Simulation summary

According to r2SCAN+rVV10, (3-aminopropyl)triethoxysilane adsorbed on Ru (0001), bare (1.01 nm² cell) (remark: crowded by its periodic images) has a supercell dipole moment change due to adsorption, positive when the positive end points to the vacuum of 1.44 e Å, a work function change ΔΦ on adsorption of -2.62 eV, a ZPE correction to E_ads of -0.06 eV and an entropy change upon adsorption within the harmonic approximation, T = 250 °C, p = 1 bar of -242 J/(mol K). At the r2SCAN+rVV10 level, (cyclopentadienyl)tris(dimethylamido)hafnium adsorbed on amorphous WO3 surface bearing 4.1 OH groups per square nanometer, a model of the native oxide on W metal (1.46 nm² cell) (remark: one patch of a glass that a learned potential made) shows a supercell dipole moment change due to adsorption, positive when the positive end points to the vacuum of 0.85 e Å, a ZPE correction to E_ads of 0.13 eV and an entropy change upon adsorption within the harmonic approximation, T = 250 °C, p = 1 bar of -262 J/(mol K). At the r2SCAN+rVV10 level, H2O adsorbed on a full inhibitor layer of butanethiol (bound by BuSH → C4H9* + S* + ½ H2; 2.7 per nm²) on W (110), bare (1.48 nm² cell) (remark: includes a rearrangement of the surface) shows a supercell dipole moment change due to adsorption, positive when the positive end points to the vacuum of -0.06 e Å, a work function change ΔΦ on adsorption of 0.05 eV, a ZPE correction to E_ads of 0.13 eV and an entropy change upon adsorption within the harmonic approximation, T = 250 °C, p = 1 bar of -140 J/(mol K). According to r2SCAN+rVV10, butanethiol adsorbed on β-Si3N4(0001) surface with 6.0 Cl atoms and 6.0 NH groups per nm² (1.50 nm² cell) has a supercell dipole moment change due to adsorption, positive when the positive end points to the vacuum of -0.09 e Å, a ZPE correction to E_ads of 0.02 eV and an entropy change upon adsorption within the harmonic approximation, T = 250 °C, p = 1 bar of -159 J/(mol K). At the r2SCAN+rVV10 level, tetrakis(dimethylamido)hafnium adsorbed on hydroxylated monoclinic ZrO2(-111), with 4.5 bridging OH per nm² (1.33 nm² cell) (remark: includes a rearrangement of the surface) shows a supercell dipole moment change due to adsorption, positive when the positive end points to the vacuum of 0.21 e Å, a ZPE correction to E_ads of 0.21 eV and an entropy change upon adsorption within the harmonic approximation, T = 250 °C, p = 1 bar of -333 J/(mol K). At the r2SCAN+rVV10 level, dicarbonyl(cyclopentadienyl)(ethyl)ruthenium adsorbed on amorphous SiO2 surface bearing 4.1 OH groups per nm² (1.45 nm² cell) (remark: one patch of a glass that a learned potential made; the slab has a lower form) shows a supercell dipole moment change due to adsorption, positive when the positive end points to the vacuum of 0.24 e Å, a ZPE correction to E_ads of 0.07 eV and an entropy change upon adsorption within the harmonic approximation, T = 250 °C, p = 1 bar of -216 J/(mol K). At the r2SCAN+rVV10 level, acetic acid adsorbed on amorphous HfO2 surface bearing 6.7 OH groups per nm² (1.19 nm² cell) (remark: one patch of a glass that a learned potential made) shows a supercell dipole moment change due to adsorption, positive when the positive end points to the vacuum of 0.13 e Å, a ZPE correction to E_ads of 0.02 eV and an entropy change upon adsorption within the harmonic approximation, T = 250 °C, p = 1 bar of -178 J/(mol K). According to r2SCAN+rVV10, H2O adsorbed on a full inhibitor layer of acetylacetone (enol) (bound by Hacac → C5H7O2* + ½ H2; 3.3 per nm²) on bare Mo(110) (1.54 nm² cell) (remark: includes a rearrangement of the surface; the reference surface relaxed to a lower form) has a supercell dipole moment change due to adsorption, positive when the positive end points to the vacuum of 0.03 e Å, a work function change ΔΦ on adsorption of -0.04 eV, a ZPE correction to E_ads of 0.12 eV and an entropy change upon adsorption within the harmonic approximation, T = 250 °C, p = 1 bar of -164 J/(mol K). According to r2SCAN+rVV10, PH3 adsorbed on bare (100)-oriented Ge surface reconstructed into a p(2×2) pattern of tilted dimers (1.28 nm² cell) has a supercell dipole moment change due to adsorption, positive when the positive end points to the vacuum of 0.45 e Å, a ZPE correction to E_ads of 0.08 eV and an entropy change upon adsorption within the harmonic approximation, T = 250 °C, p = 1 bar of -132 J/(mol K). According to r2SCAN+rVV10, pyridine adsorbed on amorphous Ta2O5 with 4.7 OH per nm² (1.27 nm² cell) (remark: one patch of a glass that a learned potential made; the slab has a lower form) has a supercell dipole moment change due to adsorption, positive when the positive end points to the vacuum of 0.19 e Å, a ZPE correction to E_ads of 0.06 eV and an entropy change upon adsorption within the harmonic approximation, T = 250 °C, p = 1 bar of -169 J/(mol K). According to r2SCAN+rVV10, (benzene)(1,3-cyclohexadiene)ruthenium adsorbed on Pt (111), bare (1.07 nm² cell) (remark: a lower, reacted state exists; its electronic state is in doubt) has a supercell dipole moment change due to adsorption, positive when the positive end points to the vacuum of 1.59 e Å, a work function change ΔΦ on adsorption of -2.71 eV, a ZPE correction to E_ads of -0.04 eV and an entropy change upon adsorption within the harmonic approximation, T = 250 °C, p = 1 bar of -207 J/(mol K). According to r2SCAN+rVV10, H2 adsorbed on a full inhibitor layer of ethanol (bound by EtOH + OH* → C2H5O* + H2O; 4.1 per nm²) on amorphous TiO2 surface bearing 4.1 OH groups per nm² (1.46 nm² cell) (remark: one patch of a glass that a learned potential made) has a supercell dipole moment change due to adsorption, positive when the positive end points to the vacuum of -0.01 e Å, a ZPE correction to E_ads of 0.05 eV and an entropy change upon adsorption within the harmonic approximation, T = 250 °C, p = 1 bar of -70 J/(mol K). At the r2SCAN+rVV10 level, (ethylcyclopentadienyl)(pyrrolyl)ruthenium adsorbed on amorphous Al2O3 surface bearing 7.2 OH groups per nm² (1.11 nm² cell) (remark: one patch of a glass that a learned potential made; the slab has a lower form) shows a supercell dipole moment change due to adsorption, positive when the positive end points to the vacuum of 0.77 e Å, a ZPE correction to E_ads of 0.06 eV and an entropy change upon adsorption within the harmonic approximation, T = 250 °C, p = 1 bar of -213 J/(mol K). According to r2SCAN+rVV10, (benzene)(1,3-cyclohexadiene)ruthenium adsorbed on Si(100)-(2×1), with one H on each dimer atom (1.18 nm² cell) has a supercell dipole moment change due to adsorption, positive when the positive end points to the vacuum of 0.13 e Å, a ZPE correction to E_ads of 0.01 eV and an entropy change upon adsorption within the harmonic approximation, T = 250 °C, p = 1 bar of -179 J/(mol K). According to r2SCAN+rVV10, tetrakis(ethylmethylamido)hafnium adsorbed on Cu2O(100) with bridging OH at an areal density of 5.6/nm², standing in for copper's native oxide (1.43 nm² cell) has a supercell dipole moment change due to adsorption, positive when the positive end points to the vacuum of 0.08 e Å, a ZPE correction to E_ads of 0.05 eV and an entropy change upon adsorption within the harmonic approximation, T = 250 °C, p = 1 bar of -266 J/(mol K). According to r2SCAN+rVV10, HfI4 adsorbed on TiN(111), with a full layer of O in the places of the next N, and H on one O in three (0.93 nm² cell) has a supercell dipole moment change due to adsorption, positive when the positive end points to the vacuum of -1.01 e Å, a work function change ΔΦ on adsorption of 1.96 eV, a ZPE correction to E_ads of 0.01 eV and an entropy change upon adsorption within the harmonic approximation, T = 250 °C, p = 1 bar of -198 J/(mol K). At the r2SCAN+rVV10 level, methylsilane adsorbed on Si0.5Ge0.5(100)(2×1) at 1 ML Cl coverage (one Cl on each dimer atom) (1.22 nm² cell) (remark: one random arrangement of the alloy) shows a supercell dipole moment change due to adsorption, positive when the positive end points to the vacuum of -0.05 e Å, a ZPE correction to E_ads of 0.02 eV and an entropy change upon adsorption within the harmonic approximation, T = 250 °C, p = 1 bar of -117 J/(mol K). At the r2SCAN+rVV10 level, H2 adsorbed on AlN(0001), with NH2 on three in four of the top Al atoms and NH3 on the rest, carrying the product of N-H* + Ru(EtCp)2 → N-Ru(EtCp)* + EtCpH (1.00 nm² cell) (remark: the polar slab has an unscreened field; the precursor's own reaction is doubtful; the reference surface relaxed to a lower form) shows a supercell dipole moment change due to adsorption, positive when the positive end points to the vacuum of -0.01 e Å, a ZPE correction to E_ads of 0.05 eV and an entropy change upon adsorption within the harmonic approximation, T = 250 °C, p = 1 bar of -65 J/(mol K). At the r2SCAN+rVV10 level, pyridine adsorbed on bare Cu(111) (0.88 nm² cell) shows a supercell dipole moment change due to adsorption, positive when the positive end points to the vacuum of 0.82 e Å, a work function change ΔΦ on adsorption of -1.67 eV, a ZPE correction to E_ads of 0.03 eV and an entropy change upon adsorption within the harmonic approximation, T = 250 °C, p = 1 bar of -158 J/(mol K). According to r2SCAN+rVV10, aniline adsorbed on amorphous InGaZnO4 surface bearing 6.9 OH groups per nm² (1.16 nm² cell) (remark: one patch of a glass that a learned potential made; the slab has a lower form) has a supercell dipole moment change due to adsorption, positive when the positive end points to the vacuum of 0.34 e Å, a ZPE correction to E_ads of 0.09 eV and an entropy change upon adsorption within the harmonic approximation, T = 250 °C, p = 1 bar of -196 J/(mol K). According to r2SCAN+rVV10, H2 adsorbed on Ir (111), bare (1.02 nm² cell) has a supercell dipole moment change due to adsorption, positive when the positive end points to the vacuum of 0.03 e Å, a work function change ΔΦ on adsorption of -0.05 eV, a ZPE correction to E_ads of 0.02 eV and an entropy change upon adsorption within the harmonic approximation, T = 250 °C, p = 1 bar of -38 J/(mol K). According to r2SCAN+rVV10, Si3H8 adsorbed on amorphous Si2N2O surface model with NH2, OH and NH groups at respective areal densities of 1.7, 3.4 and 3.4 nm⁻² (1.18 nm² cell) (remark: one patch of a glass that a learned potential made; the slab has a lower form) has a supercell dipole moment change due to adsorption, positive when the positive end points to the vacuum of -0.14 e Å, a ZPE correction to E_ads of 0.05 eV and an entropy change upon adsorption within the harmonic approximation, T = 250 °C, p = 1 bar of -174 J/(mol K).